1. ferroelectric orthorhombic HfO2, N_O-Sr_Hf associate, charge-state-specific ground-state geometry: hybrid DFT (HSE06) (remark: not checked against measurements) min eig(P_ij), elastic dipole tensor, q = +1, E_F − E_VBM = 0 (positive for expansion) 17.8 eV, median eigenvalue of P_ij for q = +1 and E_F = E_v (positive = lattice expansion) 25.5 eV, largest elastic dipole eigenvalue at charge +1, Fermi energy at the valence-band maximum (positive if the lattice expands) 34.6 eV